Computed values

Within r2SCAN+SOC, Ba3Cd3SbAs2H3 [R3] is found to have a conduction-band effective mass of 0.17 m_e.
Within DFT-HSE06, SnPbGe3Si3 [Pm] (remark: doubtful: the gap is so narrow that the bands may be inverted) is found to have a conduction-band effective mass of 0.05 m_e.
Within HISS, BaTiN2 [P4/nmm] (remark: doubtful) is found to have a conduction-band effective mass of 0.36 m_e.
Within TASK, YSeF [P4/nmm] is found to have a conduction-band effective mass of 1.44 m_e.
Within DFT-PBEsol, BaCd2F6 [Immm] is found to have a conduction-band effective mass of 0.46 m_e.
Within DFT-PBEsol, Ta3NbN4O4 [Cm] (remark: doubtful) is found to have a conduction-band effective mass of 0.91 m_e.
Within DFT-r2SCAN, AgIrS2 [R-3m] is found to have a conduction-band effective mass of 0.32 m_e.
Within DFT-r2SCAN, NaAgO [Cmme] is found to have a conduction-band effective mass of 1.13 m_e.